First-principles data

Compound; Space group; Theory; Result
FeTa3(PO4)6; #146; r²SCAN+U; spontaneous magnetization 0.12 T
intermetallic Sr8ZnBi5; #82; r²SCAN+rVV10; "spontaneous magnetization 0.023 T; electron spin polarisation at ε_F 100 %"
Cs2RbNpF8; I-4m2; r²SCAN+U; spontaneous magnetization 0.092 T
Fe5Zn2B2; Cmce; r²SCAN; "spontaneous magnetization 1.32 T; electron spin polarisation at ε_F -33 %"